formula & method & shortest interatomic distance to W at the top of the lowest hopping barrier [angstrom] & transition-state height above the clean surface's topmost atom, for the lowest-barrier hop [angstrom] & Bader charge at the transition state of the lowest-barrier hop [e] & Hirshfeld spin moment (absolute value) of the diffusing adatom at the top of the lowest hopping barrier [μ_B] \\
\hline
a single Cu adatom on W(110) under 3% of biaxial tension & r2SCAN+rVV10 & 2.47 & 1.98 & -0.22 & 0.00 \\